Simulation summary

Task: estimate the HSE06 result for monoclinic SSeSn$_{2}$Te$_{2}$ (C2/m).
Answer: electronic DOS in a window of about ±0.4 eV centered on the Fermi energy 0.154 states/eV per atom

Task: estimate the OFR2 result for $\mathrm{Au_{Pt}}$ in L12 PtCu$_3$ (1 out of 8).
Answer: electronic DOS in a window of about ±0.4 eV centered on the Fermi energy 0.417 states/eV per atom

Q: What does r2SCAN give for tetragonal Ta$_4$IrCo (#124)?
A: The electronic DOS in a window of about ±0.4 eV centered on the Fermi energy is 0.820 states/eV per atom.

Q: What does PBEsol give for tetragonal Y$_2$IrNi (#123)?
A: The electronic DOS in a window of about ±0.4 eV centered on the Fermi energy is 0.538 states/eV per atom.

Task: estimate the HSE06 result for rhombohedral Au$_6$AgSn$_8$ (#148).
Answer: electronic DOS in a window of about ±0.4 eV centered on the Fermi energy 0.345 states/eV per atom

Task: estimate the WC result for $\mathrm{Mg_{Pt}}^{0}$ (site 5 of 5) in tetragonal Mg$_3$ScPt$_{12}$ (#123) (supercell size: 32 atoms).
Answer: electronic DOS in a window of about ±0.4 eV centered on the Fermi energy 0.689 states/eV per atom

Task: estimate the HSE12 result for a neutral Au vacancy in Ca2PdAu (P4/mmm) (32-atom cell).
Answer: electronic DOS in a window of about ±0.4 eV centered on the Fermi energy 0.351 states/eV per atom

Q: What does optPBE-vdW give for tetragonal MgSc$_2$Zn (#123)?
A: The electronic DOS in a window of about ±0.4 eV centered on the Fermi energy is 0.982 states/eV per atom.

Q: What does LAK give for $\mathrm{Zr_{Hf}}$ in rhombohedral Hf$_2$Cr$_3$Mn (#166) (1 out of 8)?
A: The electronic DOS in a window of about ±0.4 eV centered on the Fermi energy is 0.647 states/eV per atom.

Task: estimate the LDA (VWN) result for $\mathrm{Mn_{Ru}}$ in tetragonal Ti$_3$Ru$_2$Fe (#123) (12.5% Mn substitution) (remark: doubtful: the average over energy may be far from the value at the Fermi level itself, and can even change the other way).
Answer: electronic DOS in a window of about ±0.4 eV centered on the Fermi energy 0.416 states/eV per atom

Q: What does r2SCAN give for $\mathrm{Ge_{C}}$ (next to 3 Si and 1 Ti) in trigonal NbTi$_2$Si$_2$C$_5$ (#156) (1 out of 15)?
A: The electronic DOS in a window of about ±0.4 eV centered on the Fermi energy is 0.298 states/eV per atom.

Task: estimate the r2SCAN result for $\mathrm{W_{Zr}}$ in tetragonal HfZrNi$_2$Ge$_4$ (#99) (1 out of 4).
Answer: electronic DOS in a window of about ±0.4 eV centered on the Fermi energy 0.601 states/eV per atom

Q: What does BLYP give for Ta5W2CN6 (P3m1)?
A: The electronic DOS in a window of about ±0.4 eV centered on the Fermi energy is 0.308 states/eV per atom.

Q: What does r2SCAN give for $\mathrm{Sn_{Al}}$ (8-fold site) in tetragonal NbRh$_2$Al$_3$ (#123) (1 out of 12)?
A: The electronic DOS in a window of about ±0.4 eV centered on the Fermi energy is 0.426 states/eV per atom.

Q: What does PBEsol give for tetragonal IrRhIn$_2$ (#123)?
A: The electronic DOS in a window of about ±0.4 eV centered on the Fermi energy is 0.437 states/eV per atom.

Task: estimate the PBEsol result for tetragonal CoNi$_2$Cu$_2$Al$_5$ (#99).
Answer: electronic DOS in a window of about ±0.4 eV centered on the Fermi energy 0.362 states/eV per atom, spin polarisation near the Fermi level 1.23 % and maximum local spin moment 0.441 μB